Simulation summary

When polar orthorhombic (Pca21) HfO2 with Sc on 12.5% of the cation sites and compensating vacancies on 3.12% of the O sites (clamped to the polar phase's (001) plane at +2% biaxial strain, in its own lowest orientation, one quasi-random Hf28Sc4O62 cell) is calculated with r2SCAN+rVV10 (remark: not checked against measurements), the energy relative to the polar Pca21 film is -12.3 meV per formula unit.
We ran r2SCAN+rVV10 on antipolar o-ZrO2 (Pbca) with Ce substituted at 6.25% of the cation sites (coherent with the (001) plane of the polar phase at +3% biaxial strain, in its own most stable orientation, one SQS supercell (Zr30Ce2O64)) (remark: not checked against measurements) and found that its energy relative to the polar Pca21 film is -16.3 meV per formula unit.
When non-polar orthorhombic HfO2 (space group Pbcn) doped with 3.12 cat.% Be and charge-balanced by oxygen vacancies on 1.56% of oxygen sites (coherent with the (001) plane of the polar phase at -2% biaxial strain, in its own most stable orientation, one SQS supercell (Hf31BeO63)) is calculated with PBEsol (remark: not checked against measurements), the energy relative to the polar Pca21 film is 27.0 meV per formula unit.
We ran r2SCAN+rVV10 on orthorhombic antipolar HfO2 (space group No. 61, Pbca) containing lanthanum on 6.25% and tantalum on 6.25% of its cation sites (coherent with the (001) plane of the polar phase at +2% biaxial strain, in its own most stable orientation, one SQS supercell (Hf28La2Ta2O64)) (remark: not checked against measurements) and found that its energy relative to the polar Pca21 film is -20.8 meV per formula unit.
We ran HSE06 on r2SCAN+rVV10 geometries on Lu-doped monoclinic HfO2 (P21/c) with Lu on 6.25% of cation sites and charge-compensating vacancies on 1.56% of O sites (coherent with the (001) plane of the polar phase at 0% biaxial strain, in its own most stable orientation, one SQS supercell (Hf30Lu2O63)) (remark: not checked against measurements) and found that its energy relative to the polar Pca21 film is -51.1 meV per formula unit.
We ran HSE06 on r2SCAN+rVV10 geometries on tetragonal (P42/nmc) Hf0.5Zr0.5O2 with Ba on 6.25% of the cation sites and compensating vacancies on 3.12% of the O sites (clamped to the polar phase's (001) plane at 0% biaxial strain, in its own lowest orientation, one quasi-random Hf15Zr15Ba2O62 cell) (remark: the same calculation in r2SCAN+rVV10 missed its lab check; the tetragonal cell is distorted, and is tetragonal only on average) and found that its energy relative to the polar Pca21 film is 8.9 meV per formula unit.
When Pca2₁ HfO2 with 12.5% Ti on the cation sites (coherent with the (111) plane of the polar phase at 0% biaxial strain, in its own most stable orientation, one SQS supercell (Hf28Ti4O64)) is calculated with r2SCAN (remark: not checked against measurements), the energy relative to the polar Pca21 film is 0.0 meV per formula unit.
When antipolar orthorhombic (Pbca) HfO2 with Er on 6.25% of the cation sites and compensating vacancies on 1.56% of the O sites (clamped to the polar phase's (111) plane at +2% biaxial strain, in its own lowest orientation, one quasi-random Hf30Er2O63 cell) is calculated with LDA (remark: not checked against measurements), the energy relative to the polar Pca21 film is -7.4 meV per formula unit.
We ran r2SCAN on lanthanum-doped tetragonal ZrO2 (space group P42/nmc) with La on 6.25% of its cation sites and compensating vacancies on 1.56% of its O sites (coherent with the (111) plane of the polar phase at -1% biaxial strain, in its own most stable orientation, one SQS supercell (Zr30La2O63)) (remark: the same calculation in r2SCAN+rVV10 missed its lab check; the tetragonal cell has distorted in this method) and found that its energy relative to the polar Pca21 film is -3.9 meV per formula unit.
We ran PBEsol on tetragonal (P42/nmc) ZrO2 with La on 6.25% of the cation sites and Ta on 6.25% of the cation sites (clamped to the polar phase's (001) plane at -2% biaxial strain, in its own lowest orientation, one quasi-random Zr28La2Ta2O64 cell) (remark: the same calculation in r2SCAN+rVV10 missed its lab check) and found that its energy relative to the polar Pca21 film is -7.1 meV per formula unit.
When Sc-doped monoclinic HfO2 (P21/c) with Sc on 6.25% of cation sites and charge-compensating vacancies on 1.56% of O sites (coherent with the (111) plane of the polar phase at +1% biaxial strain, in its own most stable orientation, one SQS supercell (Hf30Sc2O63)) is calculated with PBEsol (remark: not checked against measurements), the energy relative to the polar Pca21 film is 20.4 meV per formula unit.
When Y/Ta co-doped orthorhombic Pbcn HfO2 with 6.25% Y and 6.25% Ta on the cation sites (coherent with the (001) plane of the polar phase at 0% biaxial strain, in its own most stable orientation, one SQS supercell (Hf28Y2Ta2O64)) is calculated with PBEsol (remark: not checked against measurements), the energy relative to the polar Pca21 film is 73.1 meV per formula unit.
When Zn-doped monoclinic Hf0.5Zr0.5O2 (P21/c) with Zn on 3.12% of cation sites and charge-compensating vacancies on 1.56% of O sites (coherent with the (001) plane of the polar phase at 0% biaxial strain, in its own most stable orientation, one SQS supercell (Zr16Hf15ZnO63)) is calculated with PBEsol (remark: not checked against measurements), the energy relative to the polar Pca21 film is -48.1 meV per formula unit.
When Er:ZrO2 in the antipolar Pbca phase, 6.25 cation% Er, with compensating V_O on 1.56% of O sites (coherent with the (001) plane of the polar phase at 0% biaxial strain, in its own most stable orientation, one SQS supercell (Zr30Er2O63)) is calculated with r2SCAN (remark: not checked against measurements), the energy relative to the polar Pca21 film is -3.7 meV per formula unit.
When tetragonal (P42/nmc) HfO2 with Al on 6.25% of the cation sites and Ta on 6.25% of the cation sites (clamped to the polar phase's (001) plane at -2% biaxial strain, in its own lowest orientation, one quasi-random Hf28Al2Ta2O64 cell) is calculated with r2SCAN (remark: the same calculation in r2SCAN+rVV10 missed its lab check; the tetragonal cell is distorted, and is tetragonal only on average), the energy relative to the polar Pca21 film is 18.2 meV per formula unit.
We ran r2SCAN+rVV10 on monoclinic (P21/c) ZrO2 with N on 3.12% of the anion sites and compensating vacancies on 1.56% of the O sites (clamped to the polar phase's (111) plane at -2% biaxial strain, in its own lowest orientation, Zr32O61N2 cell) (remark: not checked against measurements; the monoclinic phase is strongly distorted) and found that its energy relative to the polar Pca21 film is 8.4 meV per formula unit.